Computed values

compound	space group	theory	mass density [g/cm^3]	decomposition energy ΔE$_{d}$ (compound minus competing phases) [meV atom⁻¹]	atomisation energy per atom [eV per atom]	experiment
monoclinic pentavanadium octasulfide (V$_{5}$S$_{8}$)	C2/m, No. 12	r2SCAN meta-GGA	3.76	-21	4.81	density 3.9 g/cm³ (single crystal, F2/m setting, measured density)